Simulation summary

We ran DFT-r2SCAN on VW2Ga2B4 [Immm] and found that its volume per atom is 10.3 Å^3/atom. When ZrOsB(11-21) [P-62m] is calculated with DFT-r2SCAN, the surface energy is 2.86 J/m2. When Mo7Si16AsO48 [P1] is calculated with DFT-HSE06, the calculated electronic band gap is 1.60 eV. When Ta7CuC8 [Fm-3m] (no spin) is calculated with DFT-r2SCAN, the formation enthalpy is -0.40 eV per atom.